Formula	Symmetry	Theory	Remark	Result
NdSb3Te6	P21/m, #11	r²SCAN+rVV10	4f moments left out	magnetization M 0.00 μ_B/atom
magnesium tetraboride	Pnma, #62	HSE06	-	theoretical energy gap 0.66 eV